Simulation summary

crystal & symmetry & system & functional & remark & result & experimental value \\
\hline
Zn₄BeSe₄Te & Imm2 & - & DFT-PBEsol & - & average volume per atom 22.2 Å^3/atom & - \\
AgNCO & P2₁/m & - & r2SCAN+D3(BJ) & - & lowest optical phonon frequency at Γ (imaginary shown as negative) 30.63 cm^-1 & - \\
Cd₃BeS₄ & P4̄3m & - & BLYP+D3(BJ) & - & calculated band gap Eg 1.69 eV & - \\
wurtzite GaP & P63mc & -1.5% biaxial strain in the (10-10) plane & DFT-PBEsol & doubtful & ε(0) 12.1 & unstrained GaP (cubic, F-43m): static permittivity 11.1 \\
Sn₂SiSe₆ & R3̄ & on the lattice of Sn2GeSe6 & r2SCAN+rVV10 & - & calculated lowest direct bandgap 0.914 eV & - \\
KLa2NbO6 & C2/m & +3% biaxial strain in the (010) plane & GW (G₀W₀@HSE06) & - & calculated band gap Eg 5.73 eV & - \\
BiIn₂LaTe₄ & P2/m & - & SevenNet-l3i5 (machine-learned potential) & - & lowest optical phonon frequency at Γ (imaginary shown as negative) 25.02 cm^-1 & - \\
Cu6Ge2S & P-62m & - & WC & doubtful: it relaxed to a cell whose proportions differ from the given one's by over 8% & formation energy per atom 0.07 eV per atom & - \\